DFT results

trigonal HgSiSe (P3m1) by hybrid DFT (HSE06) -> DOS near E$_F$ (about ±0.2 eV) 0.239 states/eV per atom, Fermi velocity averaged over the Fermi surface 9.357 10⁵ m/s
cubic WAlF$_6$ (Fm$\bar{3}$m) by AM05 -> DOS near E$_F$ (about ±0.2 eV) 1.767 states/eV per atom
orthorhombic NiCuAl$_3$ (Imm2) by DFT (r2SCAN) -> DOS near E$_F$ (about ±0.2 eV) 0.266 states/eV per atom
trigonal MgYRh$_2$Ge$_2$ (P$\bar{3}$m1) by DFT (PBEsol) -> DOS near E$_F$ (about ±0.2 eV) 0.436 states/eV per atom, modulus of rigidity (Hill average) 58.47 GPa, Hill-averaged Young's modulus 150.4 GPa, C$_{11}$ 233.5 GPa, C$_{12}$ 95.25 GPa, C$_{13}$ 65.18 GPa